Relaxed structures from a DFT study of these cases:
- interstitial S in Ta (Im-3m)
- a neutral Ta vacancy in Ta (Im-3m)
- S trapped at a vacancy in Ta (Im-3m)
- S migration by the interstitial mechanism in Ta (Im-3m)

They can include metastable forms, forms that only their symmetry keeps from distorting, and reference structures, such as a clean host or a free molecule. Many lattices were held, and may come from another functional. Learned potentials proposed many of the starting structures, and made any amorphous part.

A supercell (1 S and 108 Ta atoms), relaxed in r2SCAN:
109
Lattice="9.9226 -9.9226 0 9.9226 0 -9.9226 9.9226 0 9.9226" pbc="T T T"
Ta 18.154 -8.227 -8.268
Ta 14.884 -4.961 -8.268
Ta 11.613 -1.696 -8.268
S 9.923 0.001 -8.268
Ta 16.528 -6.595 -6.605
Ta 19.846 -6.609 -6.584
Ta 9.923 -3.313 -6.584
Ta 13.24 -3.328 -6.605
Ta 6.623 0 -6.587
Ta 13.224 0 -6.587
Ta 9.923 0 -6.026
Ta 14.896 -8.278 -4.965
Ta 11.567 -4.96 -4.963
Ta 14.884 -4.961 -4.973
Ta 18.202 -4.963 -4.963
Ta 14.873 -1.644 -4.965
Ta 18.126 -8.198 -4.851
Ta 21.565 -8.198 -4.851
Ta 8.204 -1.725 -4.85
Ta 11.642 -1.725 -4.85
Ta 13.246 -6.598 -3.33
Ta 16.522 -6.598 -3.283
Ta 19.845 -6.6 -3.261
Ta 9.923 -3.322 -3.261
Ta 13.246 -3.325 -3.283
Ta 16.522 -3.324 -3.33
Ta 6.599 0 -3.261
Ta 13.247 0 -3.262
Ta 9.923 0 -3.174
Ta 11.642 -8.198 -1.762
Ta 18.126 -1.724 -1.763
Ta 8.279 -4.963 -1.65
Ta 11.566 -4.963 -1.65
Ta 18.202 -4.96 -1.65
Ta 21.489 -4.96 -1.65
Ta 14.873 -8.278 -1.648
Ta 18.174 -8.252 -1.603
Ta 21.517 -8.252 -1.603
Ta 24.819 -8.278 -1.648
Ta 14.884 -4.961 -1.64
Ta 8.251 -1.671 -1.603
Ta 11.595 -1.671 -1.603
Ta 4.95 -1.644 -1.648
Ta 14.896 -1.644 -1.648
Ta 6.606 -6.595 -0.008
Ta 9.923 -6.609 -0.029
Ta 13.24 -6.595 -0.008
Ta 16.53 -6.614 0.016
Ta 19.845 -6.607 0.024
Ta 23.161 -6.614 0.016
Ta 6.607 -3.308 0.016
Ta 9.923 -3.316 0.024
Ta 13.239 -3.308 0.016
Ta 16.528 -3.328 -0.008
Ta 19.845 -3.313 -0.029
Ta 23.163 -3.328 -0.008
Ta 3.301 0 -0.026
Ta 6.589 0 0.023
Ta 9.923 0 0.01
Ta 13.257 0 0.024
Ta 16.545 0 -0.026
Ta 14.851 -8.268 1.655
Ta 18.183 -8.268 1.655
Ta 21.508 -8.268 1.655
Ta 24.841 -8.268 1.655
Ta 11.614 -8.227 1.655
Ta 8.271 -4.973 1.655
Ta 11.575 -4.973 1.655
Ta 14.884 -4.961 1.655
Ta 18.193 -4.949 1.655
Ta 21.498 -4.949 1.655
Ta 4.928 -1.654 1.655
Ta 8.261 -1.655 1.655
Ta 11.585 -1.655 1.655
Ta 14.918 -1.654 1.655
Ta 18.155 -1.695 1.655
Ta 13.24 -6.595 3.318
Ta 16.53 -6.614 3.293
Ta 19.846 -6.607 3.286
Ta 23.161 -6.614 3.293
Ta 6.607 -3.308 3.293
Ta 9.923 -3.316 3.286
Ta 13.239 -3.308 3.293
Ta 16.529 -3.327 3.317
Ta 6.589 0 3.286
Ta 9.923 0 3.299
Ta 13.257 0 3.286
Ta 18.174 -8.252 4.912
Ta 21.517 -8.252 4.912
Ta 14.884 -4.961 4.95
Ta 8.251 -1.671 4.912
Ta 11.595 -1.671 4.912
Ta 14.873 -8.278 4.957
Ta 11.567 -4.963 4.96
Ta 18.202 -4.96 4.96
Ta 14.896 -1.644 4.957
Ta 9.923 0 6.484
Ta 13.246 -6.598 6.639
Ta 16.522 -6.598 6.593
Ta 19.845 -6.6 6.571
Ta 9.923 -3.322 6.571
Ta 13.246 -3.324 6.593
Ta 16.522 -3.324 6.639
Ta 6.599 0 6.571
Ta 13.247 0 6.571
Ta 18.126 -8.198 8.16
Ta 11.642 -1.725 8.16
Ta 14.884 -4.961 8.283
Ta 9.923 0 9.336

A supercell (1 S and 107 Ta atoms), relaxed in r2SCAN:
108
Lattice="9.9226 -9.9226 0 9.9226 0 -9.9226 9.9226 0 9.9226" pbc="T T T"
Ta 18.247 -8.265 -8.31
Ta 14.888 -4.967 -8.276
Ta 11.59 -1.679 -8.247
Ta 16.566 -9.921 -6.634
Ta 13.236 -6.622 -6.613
Ta 16.551 -6.622 -6.625
Ta 9.924 -3.309 -6.615
Ta 13.236 -3.318 -6.603
Ta 13.203 0 -6.632
Ta 9.924 0 -6.548
Ta 14.884 -8.281 -4.961
Ta 18.187 -8.262 -4.967
Ta 21.503 -8.262 -4.967
Ta 11.566 -4.967 -4.954
Ta 14.884 -4.967 -4.96
Ta 18.202 -4.966 -4.968
Ta 8.263 -1.658 -4.958
Ta 11.584 -1.659 -4.956
Ta 14.884 -1.644 -4.961
Ta 16.532 -9.92 -3.305
Ta 19.845 -9.914 -3.299
Ta 23.159 -9.92 -3.304
Ta 9.923 -6.628 -3.281
Ta 13.216 -6.622 -3.297
Ta 16.532 -6.622 -3.308
Ta 19.845 -6.625 -3.307
Ta 6.615 -3.301 -3.306
Ta 9.923 -3.294 -3.296
Ta 13.231 -3.301 -3.304
Ta 16.533 -3.317 -3.318
Ta 14.862 -8.266 -1.657
Ta 24.828 -8.265 -1.658
Ta 18.185 -4.974 -1.663
Ta 21.507 -4.976 -1.664
Ta 8.257 -4.945 -1.663
Ta 11.588 -4.945 -1.662
Ta 4.946 -1.658 -1.661
Ta 14.9 -1.657 -1.661
Ta 18.181 -1.677 -1.676
Ta 8.261 -1.64 -1.652
Ta 11.584 -1.64 -1.652
Ta 11.521 -8.266 -1.613
Ta 18.187 -8.27 -1.647
Ta 21.503 -8.27 -1.647
Ta 14.88 -4.966 -1.646
Ta 16.519 -9.915 0
Ta 23.171 -9.915 0
Ta 6.649 -6.628 0
Ta 13.196 -6.628 0
Ta 16.529 -6.623 0
Ta 19.845 -6.628 0
Ta 23.161 -6.624 0
Ta 9.922 -6.494 0
Ta 19.847 -3.39 -0.001
Ta 6.608 -3.296 0
Ta 9.922 -3.274 0
Ta 13.237 -3.295 0
Ta 16.548 -3.309 -0.001
Ta 23.146 -3.312 -0.001
S 19.853 -0.753 -0.003
Ta 3.346 -0.001 0
Ta 9.922 0 0
Ta 16.497 0 0
Ta 11.521 -8.265 1.614
Ta 18.188 -8.27 1.647
Ta 21.502 -8.27 1.647
Ta 14.881 -4.966 1.645
Ta 14.862 -8.265 1.657
Ta 24.828 -8.265 1.658
Ta 18.185 -4.973 1.662
Ta 21.507 -4.975 1.662
Ta 8.256 -4.945 1.663
Ta 11.588 -4.945 1.662
Ta 4.945 -1.657 1.66
Ta 14.901 -1.656 1.66
Ta 18.182 -1.675 1.673
Ta 8.26 -1.64 1.652
Ta 11.584 -1.64 1.652
Ta 16.532 -9.92 3.305
Ta 19.845 -9.915 3.299
Ta 23.159 -9.92 3.304
Ta 9.922 -6.627 3.282
Ta 13.216 -6.622 3.297
Ta 16.532 -6.621 3.308
Ta 19.845 -6.625 3.307
Ta 6.614 -3.301 3.305
Ta 9.923 -3.294 3.295
Ta 13.232 -3.3 3.303
Ta 16.534 -3.316 3.317
Ta 14.884 -8.281 4.961
Ta 18.187 -8.262 4.967
Ta 21.503 -8.263 4.967
Ta 11.566 -4.967 4.953
Ta 14.885 -4.967 4.96
Ta 18.202 -4.966 4.967
Ta 8.262 -1.659 4.957
Ta 11.584 -1.659 4.956
Ta 14.885 -1.644 4.96
Ta 9.923 -0.001 6.548
Ta 13.236 -6.622 6.613
Ta 16.552 -6.622 6.625
Ta 9.923 -3.311 6.613
Ta 13.237 -3.319 6.602
Ta 6.643 0.001 6.633
Ta 13.203 0 6.632
Ta 11.592 -1.681 8.244
Ta 18.247 -8.266 8.311
Ta 14.889 -4.968 8.276

A supercell (1 S and 107 Ta atoms), relaxed in r2SCAN:
108
Lattice="9.9226 -9.9226 0 9.9226 0 -9.9226 9.9226 0 9.9226" pbc="T T T"
Ta 13.241 -3.326 -9.908
S 10.169 -0.431 -9.575
Ta 18.254 -8.324 -8.375
Ta 14.905 -4.986 -8.267
Ta 11.676 -1.764 -8.159
Ta 13.245 -6.635 -6.607
Ta 16.565 -6.64 -6.633
Ta 13.278 -3.361 -6.561
Ta 9.93 -3.335 -6.586
Ta 9.941 -0.033 -6.593
Ta 13.235 -0.015 -6.601
Ta 14.891 -8.285 -4.959
Ta 18.196 -8.278 -4.978
Ta 21.489 -8.277 -4.976
Ta 18.209 -4.964 -4.957
Ta 8.266 -1.657 -4.966
Ta 11.578 -4.982 -4.939
Ta 14.911 -4.984 -4.936
Ta 11.591 -1.675 -4.937
Ta 14.905 -1.654 -4.936
Ta 16.53 -9.92 -3.31
Ta 19.838 -9.919 -3.304
Ta 23.15 -9.919 -3.302
Ta 13.216 -6.635 -3.286
Ta 16.544 -6.618 -3.302
Ta 19.839 -6.614 -3.308
Ta 23.134 -6.612 -3.313
Ta 9.919 -3.302 -3.295
Ta 13.246 -3.313 -3.285
Ta 16.566 -3.287 -3.281
Ta 14.862 -8.271 -1.651
Ta 18.186 -8.27 -1.65
Ta 21.485 -8.267 -1.654
Ta 24.799 -8.249 -1.674
Ta 11.585 -4.958 -1.661
Ta 8.243 -4.945 -1.675
Ta 14.897 -1.656 -1.655
Ta 8.256 -1.639 -1.657
Ta 11.574 -1.642 -1.655
Ta 11.474 -8.305 -1.615
Ta 14.892 -4.962 -1.636
Ta 18.198 -4.942 -1.642
Ta 21.491 -4.949 -1.647
Ta 4.935 -1.651 -1.65
Ta 18.257 -1.547 -1.593
Ta 16.519 -9.918 -0.003
Ta 23.155 -9.915 -0.006
Ta 26.371 -9.913 -0.007
Ta 6.636 -6.633 -0.005
Ta 13.186 -6.64 -0.001
Ta 16.53 -6.612 -0.001
Ta 19.838 -6.617 -0.002
Ta 23.151 -6.62 -0.003
Ta 9.909 -6.503 -0.021
Ta 6.609 -3.303 0
Ta 9.913 -3.287 -0.009
Ta 13.23 -3.301 0.004
Ta 16.563 -3.274 0.009
Ta 19.867 -3.325 0.034
Ta 3.326 -0.022 0.019
Ta 9.916 -0.001 0.002
Ta 11.538 -8.292 1.617
Ta 18.179 -8.265 1.639
Ta 21.496 -8.266 1.643
Ta 14.874 -4.965 1.645
Ta 8.258 -1.646 1.647
Ta 11.572 -1.646 1.647
Ta 14.855 -8.274 1.65
Ta 24.818 -8.266 1.658
Ta 8.261 -4.963 1.656
Ta 11.579 -4.958 1.658
Ta 18.19 -4.956 1.658
Ta 21.513 -4.985 1.674
Ta 4.969 -1.674 1.674
Ta 14.883 -1.666 1.666
Ta 18.185 -1.666 1.668
Ta 19.837 -9.913 3.289
Ta 9.92 -6.649 3.264
Ta 13.212 -6.622 3.298
Ta 16.522 -6.614 3.295
Ta 19.841 -6.626 3.304
Ta 6.635 -3.317 3.32
Ta 9.92 -3.3 3.3
Ta 13.216 -3.306 3.303
Ta 16.529 -3.316 3.316
Ta 6.609 0.001 3.304
Ta 13.23 -0.003 3.302
Ta 16.561 -0.007 3.276
Ta 18.166 -8.248 4.946
Ta 14.874 -8.275 4.958
Ta 21.507 -8.261 4.96
Ta 11.556 -4.962 4.958
Ta 14.867 -4.961 4.958
Ta 18.191 -4.965 4.965
Ta 8.262 -1.653 4.965
Ta 11.581 -1.66 4.956
Ta 14.875 -1.646 4.963
Ta 19.835 -9.902 6.506
Ta 16.561 -9.917 6.635
Ta 16.529 -6.61 6.61
Ta 19.841 -6.625 6.626
Ta 9.922 -3.267 6.647
Ta 13.217 -3.304 6.616
Ta 16.523 -3.295 6.613
Ta 13.188 0 6.637
Ta 18.208 -8.26 8.266
Ta 14.876 -4.96 8.273
Ta 11.554 -1.631 8.282
